- Zn2SnO4 (P4122) with Hf replacing 6.25% of the Zn atoms, i.e. 1.5×10²¹ Hf atoms per cm³, ordered array of neutral impurities, 6 nearest-neighbor O, pure host's r2SCAN lattice, local symmetry 2, spin-orbit coupling neglected: DFT (r2SCAN) (remark: not checked against measurements; another form is close in energy, and other methods may prefer it) mean energy of the Hf d level in the conduction band (above the valence band edge) 5.45 eV, bottom of the Hf d level in the conduction band (above the valence band edge) 4.64 eV, top of the Hf d level in the conduction band (above the valence band edge) 6.11 eV, filling of the Hf d level in the conduction band 0.0 %, share on Hf of the Hf d level in the conduction band 38 %